DFT results

## Ti4GeC2S in P-6m2
HSE06 hybrid DFT results
theoretical band-gap energy: 0.0 eV

## monoclinic Ag2HgGeS3Te in Cm, (001) plane strained biaxially by -1.5%
evGW0@r2SCAN results
theoretical band-gap energy: 0.8 eV

## CuNiO2 in C2/m
HSE06 hybrid DFT results
remark: doubtful
theoretical band-gap energy: 2.4 eV
experiment: CuNiO2 (phase not stated): band gap = 2.4 eV (sol-gel film, grain size 115 nm)

## RbLi2CuS2 in I4/mmm
HSE06 hybrid DFT results
theoretical band-gap energy: 3.7 eV

## rhombohedral Zn4S3Te in R3m, [0001] axis strained uniaxially by -3%
DFT (PBEsol) results
theoretical band-gap energy: 0.4 eV

## InVO4 in F-43m
HSE06 hybrid DFT results
theoretical band-gap energy: 5.5 eV

## 2H-CuAlO2 in P63/mmc
HSE06 hybrid DFT results
theoretical band-gap energy: 3.5 eV

## Ra2LaSbO6 in R-3, +0.75% uniaxial strain along [11-20]
DD-r2SCANH results
theoretical band-gap energy: 6.8 eV

## monoclinic NaLi3Be2TeS3 in Cm
r2SCAN meta-GGA results
theoretical band-gap energy: 3.7 eV

## Sr2CaSe3 in P-3m1
GW (G0W0@PBE) results
theoretical band-gap energy: 3.6 eV

## hexagonal HgScAu2Si2 in P-6m2, (0001) plane strained biaxially by +4.5%
HLE17 results
theoretical band-gap energy: 0.0 eV

## rhombohedral CaB2HfO6 in R-3c, (0001) plane strained biaxially by -2.4%
DFT (PBEsol) results
theoretical band-gap energy: 5.0 eV